Simulation summary

Substitutional In on the Hf site (In(Hf)) in TiHf₂S₆ in No. 164 (with 12.5% indium) was studied in r2SCAN+D3(BJ) (remark: doubtful), where its net spin moment of the cell equals 0.330 μB and its largest spin moment on one atom equals 0.015 μB.
Cu₂Sb(001) in No. 129 (t_film = 18.5 Å) was studied in PBE (remark: doubtful), where its density of states within about 0.2 eV of the Fermi level equals 0.383 states/eV per atom.
Substitutional Pb on the Nb site (Pb(Nb)) (site 1 of 2) in Nb₄Ta₂CN₂ in No. 5 (with 25% lead) was studied in PBE, where its lattice constant a equals 5.553 Å, its lattice constant b equals 9.519 Å, its lattice constant c equals 5.004 Å, its mean distance from the doped site to its 3 nearest neighbours equals 2.585 Å and its change in volume per atom equals 7.107 %.
Ge3Si5 in Amm2 was studied in PBE, where its calculated widest gap near the Fermi level equals 0.476 eV and its calculated gap between filled and empty levels equals 0.476 eV.
Within PBE, epsilon-Ti₂N(100) (t_film = 7.4 Å) is found to have a work function of 3.00 eV.
Within PBEsol, GeBiTe₂ in No. 10 is found to have a shortest distance between two atoms of 3.091 Å.
AlGaNAs(112̄0) in No. 156 (t_film = 5.3 Å) was studied in LDA, where its electron affinity equals 4.31 eV.
Within rev-vdW-DF2, an isolated sheet of PtSnS₂Se₂ in No. 12 (2-layer) is found to have an electron affinity of 5.17 eV.
Within PBE, the (11-20) surface of ZnSnN2 in R3m (5.1 Å film) is found to have a calculated smallest direct gap of 0.310 eV.
Within PBEsol, Pt₅CoFe₄(110) in No. 123 (t_film = 7.6 Å) is found to have a mean distance to the nearest neighbour of 2.586 Å, a distance between the film's outermost nuclei of 5.652 Å and a shortest distance between two atoms of 2.506 Å.
Within PBEsol, substitutional Hg on the Ag site (Hg(Ag)) (site 1 of 4) in BiAg₂O₃ in No. 7 (1 in every 8 substituted) (remark: doubtful) is found to have a mean distance from the doped site to its 2 nearest neighbours of 2.038 Å.
An isolated sheet of MoTaS₂Te₂ in No. 8 (1 ML) was studied in PBE+D3(BJ), where its mean distance to the nearest neighbour equals 2.530 Å, its height between the outermost atoms equals 3.392 Å, its lattice constant a equals 3.420 Å and its lattice constant b equals 5.935 Å.
A neutral Ni vacancy defect (v(Ni)) (site 2 of 2) in FeNi₃ in No. 139 (nickel-rich, 32 atoms/cell) was studied in LAK (remark: doubtful: it includes the strain energy of another functional's geometry), where its defect formation energy equals 1.40 eV.
Within PBE, GeSi₂N₄ in No. 11 (remark: doubtful: it includes the strain energy of another functional's geometry) is found to have an energy of formation of -0.74 eV/atom.
The (10-10) surface of TaN in P-62m (10.6 Å film) was studied in PW91 (remark: doubtful: it includes the strain energy of another functional's geometry), where its surface energy equals 3.42 J/m2.
Within LDA, ordered Ba₀.₅Ca₀.₅Hf₀.₅Zr₀.₅O₃ in No. 82 (remark: doubtful: it includes the strain energy of another functional's geometry) is found to have an energy of formation of -3.78 eV/atom.